DFT results

Formula; Space group; System; Method; Calculated maximum gap around the Fermi energy [eV]; Calculated occupied-unoccupied gap [eV]; net spin magnetic moment per cell [Bohr magnetons]; Maximum spin magnetic moment on a single atom [Bohr magnetons]
FH2K3; Immm; selenium at the fluorine position (Se_F), 1 of 5 replaced; HISS; 3.438; 1.736; 1; 0.754